Simulation summary

1. reaction cyclo[C(C(C)(CH))CHCHCCHCH]* → CHCHC(C(C)(CH))CHCHC* on Ru(10-11): r²SCAN+rVV10//rev-vdW-DF2 (remark: not checked against measurements) reaction energy with each species adsorbed separately -0.50 eV